Calculated properties

Calculations on ZrRh4Zn2Al (P4/mmm, No. 123) with r²SCAN yield a Zr 4d partial density of states at the Fermi level per eV per Zr atom of 0.23, a Rh 4d partial density of states at the Fermi level per eV per Rh atom of 0.29, a Zn 3d partial density of states at the Fermi level per eV per Zn atom of 0.006 and an Al 3p partial density of states at the Fermi level per eV per Al atom of 0.16.

With r²SCAN, we obtain for La2ScRh4Si3 (P-4m2, No. 115) a La 5d partial density of states at the Fermi level per eV per La atom of 0.65, a La 4f partial density of states at the Fermi level per eV per La atom of 0.081, a Sc 3d partial density of states at the Fermi level per eV per Sc atom of 0.60, a Rh 4d partial density of states at the Fermi level per eV per Rh atom of 0.34 and a Si 3p partial density of states at the Fermi level per eV per Si atom of 0.38.

Calculations on PtAgSb (F-43m, No. 216) with r²SCAN yield a Pt 5d partial density of states at the Fermi level per eV per Pt atom of 0.41, an Ag 4d partial density of states at the Fermi level per eV per Ag atom of 0.10, a Sb 5s partial density of states at the Fermi level per eV per Sb atom of 0.088 and a Sb 5p partial density of states at the Fermi level per eV per Sb atom of 0.57.

With r²SCAN, we obtain for AgCu5S4 (Pmmn, No. 59) an Ag 4d partial density of states at the Fermi level per eV per Ag atom of 0.13, a Cu 3d partial density of states at the Fermi level per eV per Cu atom of 0.35 and a S 3p partial density of states at the Fermi level per eV per S atom of 0.54.

With r²SCAN, we obtain for Y3Mg3Au2Al (P-62m, No. 189) an Y 4d partial density of states at the Fermi level per eV per Y atom of 1.12, an Au 5d partial density of states at the Fermi level per eV per Au atom of 0.062 and an Al 3p partial density of states at the Fermi level per eV per Al atom of 0.71.

With r²SCAN, we obtain for Cr2RuIr9 (P4/mmm, No. 123) a Cr 3d partial density of states at the Fermi level per eV per Cr atom of 0.75, a Ru 4d partial density of states at the Fermi level per eV per Ru atom of 1.06 and an Ir 5d partial density of states at the Fermi level per eV per Ir atom of 0.66.

Calculations on Ag2GeSbSe4 (Pmn21) with r²SCAN+rVV10 yield an Ag 4d partial density of states at the Fermi level per eV per Ag atom of 0.29, a Ge 4s partial density of states at the Fermi level per eV per Ge atom of 0.070, a Ge 4p partial density of states at the Fermi level per eV per Ge atom of 0.16, a Sb 5s partial density of states at the Fermi level per eV per Sb atom of 0.040, a Sb 5p partial density of states at the Fermi level per eV per Sb atom of 0.32 and a Se 4p partial density of states at the Fermi level per eV per Se atom of 0.50.

Calculations on Zr2Co3Ru (P63/mmc) with r²SCAN yield a Zr 4d partial density of states at the Fermi level per eV per Zr atom of 0.60, a Co 3d partial density of states at the Fermi level per eV per Co atom of 0.83 and a Ru 4d partial density of states at the Fermi level per eV per Ru atom of 0.62.